First-principles data

Calculations on Hf incorporated on the Sc sublattice (9-fold site) in Sc5Si2Sb (space group Fmmm) (sublattice concentration 1/20) with HSE06 yield a substitution energy E_sub of 0.37 eV.

With MS0, we obtain for CeN (space group Fm-3m) a DOS within ~0.4 eV of E_F of 1.153 states/eV per atom.

With r2SCAN, we obtain for a neutral Zn vacancy (site 1 of 4) in AgZn7Ga4 (space group P-3m1) (48-atom cell) a DOS within ~0.4 eV of E_F of 0.305 states/eV per atom.

With PBEsol, we obtain for a neutral Sc-on-Se antisite (5-fold site) in La3Y3ScSe8 (space group R-3m) (30-atom cell, from the pure elements) a formation enthalpy of 3.66 eV.

With PBEsol+DMFT, we obtain for a CoNi3Al3(100) slab (space group Imm2) (thickness t = 4.0 Å) a long-time d-shell moment in the paramagnet (maximum over sites) of 1.127 Bohr magnetons, a largest instantaneous d-shell moment m_inst of 1.656 Bohr magnetons and a quasiparticle mass renormalisation of 2.421.

With r2SCAN, we obtain for Zr4C2AsSe (space group P-6m2) a calculated band gap of 0.00 eV.

Calculations on a TiAg2(10-11) slab (space group P6/mmm) (thickness t = 4.5 Å) with PBEsol yield a workfunction of 4.30 eV.

With PBEsol, we obtain for Cu2HgSnSe3S (space group Cm) a formation enthalpy of -0.29 eV atom⁻¹.

With r2SCAN, we obtain for H incorporated on the O sublattice (next to 2 Mg and 4 Zn) in Mg2ZnO3 (space group I4/mmm) (sublattice concentration 1/15) a calculated largest energy gap near the Fermi level of 3.845 eV and a calculated E_LUMO − E_HOMO of 0.000 eV.

Calculations on the (110) surface of SrGeF6 (space group Fm-3m) (11.9 Å film) with r2SCAN yield an E_vac − E_VBM of 8.53 eV.

Calculations on MgMo2Si2 (space group P4/mbm) with HSE06 (remark: doubtful: it includes the strain energy of another functional's geometry) yield a formation enthalpy of -0.38 eV atom⁻¹.

With r2SCAN, we obtain for Te incorporated on the Br sublattice (site 2 of 2) in K2SrSnBr6 (space group R3) (16.7% Te doping) a c lattice constant of 17.37 Å, a mean dopant–neighbour distance over the 4 closest atoms of 3.176 Å and a lattice volume change on a per-atom basis of -6.440 %.